[DD-r2SCAN] cubic diamond (carbon), substitutional Mn, most stable geometry for each charge state: charge-state transition level (1+/0) referenced to the VBM = 1.61 eV, pressure coefficient of ε(+1/0) − E_V = -1 meV/GPa, pressure coefficient of the depth of the (+1/0) charge transition level below the conduction band edge = 6 meV/GPa
[ωB97M-V//ωB97X-D3(BJ)] gaseous SiEtF3, name: ethyltrifluorosilane (remark: not checked against measurements; the ion is at best metastable): VDE of the anion = 1.52 eV
[hybrid DFT (HSE06)] vacant O site with NH introduced, near the interface of amorphous Al2O3 on amorphous InGaZnO4, a-InGaZnO4 side of interface 1, d = 0.2 Å (remark: one site in one model; this method missed its lab check): isotropic N-14 hyperfine coupling constant of the atom with the largest spin density, charge state +1 = 28.0 MHz
[harmonic transition-state theory on rev-vdW-DF2] the reaction MoH((CH3)3CN)2Cl* + H* → Mo((CH3)3CN)2Cl* + H2* on Mo(110) (remark: this method missed its lab check on barriers; a ligand is bound by another atom than usual; probably too high; only an estimate, as no saddle converged; further bonds break past the saddle): log₁₀(k_1/s⁻¹), forward step, per site with θ = 1 for each adsorbed reactant, T = 200 °C = -0.8, log₁₀(k_1/s⁻¹), forward step, per site with θ = 1 for each adsorbed reactant, T = 300 °C = 2.0, log₁₀(k_1/s⁻¹), forward step, per site with θ = 1 for each adsorbed reactant, T = 400 °C = 4.0
[r2SCAN + a Boltzmann size-effect model] FeB-type hafnium monosilicide, single-crystalline, (110) top surface, in-plane current with I ⟂ [001], specularity parameter p = 0 at all surfaces (remark: not checked against measurements; its bulk resistivity comes from a calculation that missed its lab check): resistivity of a 5 nm wide square wire at 295 K = 75.1 micro-ohm cm, resistivity of a 10 nm wide square wire at 295 K = 46.7 micro-ohm cm, resistivity of a 20 nm wide square wire at 295 K = 32.1 micro-ohm cm
[LAK on r2SCAN geometries] In-Ga-Zn oxide (amorphous, 2:1:1 metal atomic ratio), O atom (bonded to 4 In; 3.24 Å from the defect) at interstitial H (charge -1; as a hydroxyl; nearest metals In at 2.5 Å, In at 2.7 Å, Zn at 2.8 Å, Zn at 2.8 Å and In at 2.9 Å) (remark: such values missed their lab check; a learned potential made the glass; the structure isn't a minimum in HSE06; metals trap two of the electrons, and in HSE06 such forms are almost never as stable as charge +1; includes a lasting rearrangement of the glass): ¹⁷O QCC (C_Q) = -1.03 MHz
[DFT (PBEsol)] YIrGe2 (Immm), r²SCAN geometry, a < b < c setting: areal ballistic conductance for transport normal to the (111) plane = 0.399 ×10¹⁵ S/m²
[hybrid DFT (HSE06)] 4H-SiC (P63mc), interstitial Fe, net spin 2 μB at charge +2 and 3 μB at charge +1, in a metastable form at charge +2 (remark: a lower electronic state was found; such values missed their lab check): energy released on relaxing charge state +2 from the equilibrium geometry of charge state +1 to its own = 0.43 eV, Huang–Rhys factor in charge state +2, starting from the geometry of charge state +1 = 7.4, effective mode energy in charge state +2, one-dimensional +2/+1 configuration coordinate = 50 meV, energy released on relaxing charge state +1 from the equilibrium geometry of charge state +2 to its own = 0.44 eV, Huang–Rhys factor in charge state +1, starting from the geometry of charge state +2 = 7.8, effective mode energy in charge state +1, one-dimensional +2/+1 configuration coordinate = 50 meV
[RPBE//rev-vdW-DF2] the reaction CH3O* → CH3* + O* on Ru(0001): forward barrier E_a,fwd, referenced to the adsorbed reactant = 1.33 eV
[RPBE//r2SCAN+rVV10] Si(111), with one Br on each top Si atom, etch step (*Si)3SiBr + Br(g) → (*Si)2SiBr2 + *Si• (Br• breaking the Si-Si back bond), 1.15 nm² cell (remark: not checked against measurements; without the halogen atom's spin-orbit coupling): E_ads of the reactant prior to reaction (more negative = stronger binding) = -0.17 eV, reaction energy relative to the separated reactants, at the most favorable site found = 2.26 eV
[PBEsol on r2SCAN geometries] one Ru interstitial in FSG (SiOF) with 7% F, charge state 0, averaged over the lowest-energy site in each cell (remark: not checked against measurements; the glass is a bond-switching model): insertion energy relative to bulk Ru = 5.77 eV, incorporation energy relative to an isolated Ru atom = -2.00 eV
[r2SCAN-D4//ωB97X-D3(BJ)] the gas-phase dissociative electron attachment e⁻ + SiF3O → SiOF2⁻ + F (remark: not checked against measurements): reaction threshold energy from thermochemistry at 0 K = 2.62 eV
[DFT (PBEsol)] ZnInGaO4 (R3m), Sb on In's site, ordered model, charge +2: Sb–O interatomic distance (5 closest O neighbours) = 2.03 Å, radial force constant k_r between Sb and each of its 5 nearest O neighbours = 8.2 eV/Å², 6th shortest Sb–O interatomic distance = 2.04 Å, Sb–O stretching force constant for the 6th nearest O atom = 7.7 eV/Å²
[CCSD(T)//ωB97X-D3(BJ)] gas-phase dissociative ionization e⁻ + GeMe2Cl2 → GeMeCl2⁺ + CH3 + 2 e⁻ (remark: not checked against measurements): reaction threshold energy from thermochemistry at 0 K = 11.09 eV
[transition-state theory on optB88-vdW//r2SCAN+rVV10 (no better than guessing on published processes)] Mo(110) (clean) vs. a-Al2O3 (7.2 OH nm⁻²), initial uptake of (cyclopentadienyl)indium with no inhibitor, precursor gas at 10 Pa (remark: r2SCAN+rVV10 missed its lab check on sticking probabilities; first steps on ideal surfaces, not a film's selectivity; one patch of a glass that a learned potential made; the slab has a lower form; this approach missed its lab check on selectivity; uptake on Mo(110) may be too high): log10 of the ratio of the uptake rate on Mo(110) to that on Al2O3 at 150 °C = 0.3, log10 of the ratio of the uptake rate on Mo(110) to that on Al2O3 at 250 °C = 0.8, log10 of the ratio of the uptake rate on Mo(110) to that on Al2O3 at 350 °C = 1.2
[HSE06 + transition-state theory with r2SCAN prefactors] an O vacancy in amorphous Ga-Zn oxide (Ga:Zn = 1:5) (remark: a learned potential made the glass; not checked against measurements): standard deviation over samples of the activation energy of the defect's diffusivity at charge +2, 100 to 400 °C = 0.18 eV